{"compound": "LuRb₂SbTe₄", "space_group": "P2/m", "method": "optB88-vdW", "volume [Å3/atom]": 37.3}
{"compound": "Te₂TlY", "space_group": "R3̄m", "method": "HSE06", "a [Å]": 4.443, "unit-cell parameter c [Å]": 24.50, "density [g/cm³]": 6.526, "nearest-neighbor distance averaged over all atoms [Å]": 3.191, "average bond length from Y to its 6 closest atoms [Å]": 3.096, "lab value": "a = 4.47, c = 24.32 Å (α-NaFeO2 type), density 6.49 g/cm³ (α-NaFeO2 type, X-ray density)"}
{"compound": "Ge₂HgNiY", "space_group": "I4̄m2", "method": "PBEsol", "C33 [GPa]": 160.7, "C44 [GPa]": 24.06, "polycrystalline Poisson's ratio ν (Hill average)": 0.367, "polycrystalline longitudinal sound velocity [km/s]": 3.981, "shear sound speed (polycrystalline) [km/s]": 1.823, "elastic Debye temperature θD [K]": 232.7}
{"compound": "CaRuY₂", "space_group": "P4/mmm", "method": "PBEsol", "density of states within about 0.2 eV of the Fermi energy [states/eV per atom]": 0.731, "shear modulus (VRH average) [GPa]": 23.82, "Young's modulus (Voigt–Reuss–Hill average) [GPa]": 61.41, "C11 [GPa]": 132.2, "C12 [GPa]": 11.45, "C13 [GPa]": 24.02}